crystal  space group  theory  remark  ΔH_f [eV/atom]
TiWMo₄Cr₂C₈  No. 42  MACE-MPA-0 (machine-learned potential)  -  -0.06
Sr₃RuO₅  No. 71  DFT (PBEsol)  doubtful  -2.32